First-principles data

Task: estimate the HISS result for CrAl4 (#229).
Answer: frequency of the lowest Γ-point optical mode (negative values denote imaginary frequencies) -36.90 cm⁻¹

Task: estimate the r2SCAN result for HfVI6 (P-31m) (remark: not the ground state).
Answer: net spin moment 0.38 Bohr magnetons per atom

Q: What does PBEsol give for Hg5ZnS2Te4 (#156)?
A: The atomic volume is 30.2 Å³ per atom.

Q: What does r2SCAN+rVV10 give for Ge4SeS3 (#6)?
A: The directionally averaged hole effective mass (harmonic mean) is 1.265 m₀, the Γ-point frequency of the computational cell's topmost phonon branch is 325.8 cm⁻¹ and the formation energy referenced to the Pnma phases of GeSe and GeS is 4.910 meV atom⁻¹.

Q: What does r2SCAN+D3(BJ)+SOC give for ScPt2 (#139)?
A: The density of electronic states g(E) within roughly 0.2 eV on either side of the Fermi level is 0.659 states/eV per atom and the average band velocity magnitude at EF is 3.304 10⁵ m/s.

Task: estimate the r2SCAN result for Sr4ZnCdAs4 (Cm).
Answer: theoretical direct band gap 0.887 eV

Q: What does r2SCAN give for Li2CdSiSeTe3 (Cm)?
A: The atomic volume is 28.8 Å³ per atom.

Task: estimate the PBEsol result for Mg6ZnAl (#200) (remark: without LO-TO splitting).
Answer: maximum zone-center phonon frequency (no LO-TO splitting) 383 cm⁻¹

Task: estimate the HSE06 result for HfVAl6 (#123).
Answer: theoretical electronic band gap 0.00 eV

Q: What does r2SCAN give for In5As4Sb (#119) (under uniaxial strain of +2.4% in the [001] direction)?
A: The frequency of the lowest Γ-point optical mode (negative values denote imaginary frequencies) is 37.77 cm⁻¹.

Q: What does PET-OMAD-S (machine-learned potential) give for NaVCl6 (R-3)?
A: The frequency of the lowest Γ-point optical mode (negative values denote imaginary frequencies) is 52.83 cm⁻¹.

Q: What does PBEsol give for Rb2KNaAu4Se2S2 (Imm2)?
A: The atomic volume is 28.8 Å³ per atom.

Task: estimate the AM05 result for In2Ga3Sb5 (#119).
Answer: enthalpy of formation -0.10 eV/atom

Q: What does HISS give for YNbN2 (#194) (+1.5% equibiaxial strain in (0001))?
A: The frequency of the lowest Γ-point optical mode (negative values denote imaginary frequencies) is 120.0 cm⁻¹.

Q: What does PBEsol give for Ca3Cd2Al (P4/mmm)?
A: The enthalpy of formation is -0.30 eV/atom.

Task: estimate the rVV10 result for SbN2F5 (#71).
Answer: theoretical electronic band gap 3.74 eV